{"formula": "CsRbCaThSe₄", "sg": "P2/m", "xc": "r2SCAN", "mean interatomic distance between rubidium and its 6 nearest neighbouring atoms [Å]": 3.513, "mean interatomic distance between cesium and its 6 nearest neighbouring atoms [Å]": 3.591}
{"formula": "KRb₂Sc₃Te₆", "sg": "Cm", "xc": "r2SCAN", "mean interatomic distance between rubidium and its 6 nearest neighbouring atoms [Å]": 3.604, "mean interatomic distance between potassium and its 6 nearest neighbouring atoms [Å]": 3.585}
{"formula": "CsK₂Rb₂F₅", "sg": "C2/m", "xc": "r2SCAN", "mean interatomic distance between rubidium and its 6 nearest neighbouring atoms [Å]": 2.815, "mean interatomic distance between potassium and its 6 nearest neighbouring atoms [Å]": 2.718}
{"formula": "Rb3Bi3Te2SSe3", "sg": "Cm", "xc": "r2SCAN", "mean interatomic distance between rubidium and its 6 nearest neighbouring atoms [Å]": 3.512}
{"formula": "Cs₃Rb₃Au₂Br₄", "sg": "C2/m", "xc": "r2SCAN", "mean interatomic distance between rubidium and its 6 nearest neighbouring atoms [Å]": 3.515, "mean interatomic distance between cesium and its 6 nearest neighbouring atoms [Å]": 3.613}
{"formula": "RbK₃AuICl₂", "sg": "Pm", "xc": "r2SCAN", "mean interatomic distance between rubidium and its 6 nearest neighbouring atoms [Å]": 3.401, "mean interatomic distance between potassium and its 6 nearest neighbouring atoms [Å]": 3.323}